Formula; Space group; System; Theory; Remark; E_f [eV per atom]
NbWPt2Te8; Pmm2, no. 25; -; PET-OMat-S (machine-learned potential); doubtful: it includes the strain energy of another functional's geometry; -0.17
TaSi3C4; Amm2, no. 38; -; DFT (r2SCAN); -; -0.04
Te2Se; P63mc; started as Cmc21; DFT (LDA); -; 0.01
PbSn2Se3; Immm, no. 71; -; PET-OMat-S (machine-learned potential); -; -0.48
Sr3CoC3P2N; Pm, no. 6; -; LAK; doubtful: it includes the strain energy of another functional's geometry; -0.40
Cd3Zn4SSe6; Cm, no. 8; -; PET-MAD-S 1.6 (machine-learned potential); -; -0.82
CaPdPO6; P312, no. 149; -; DFT-PBEsol; -; -1.73
Ge4SSe2Te; I-4m2; -; DFT-PBEsol; -; -0.16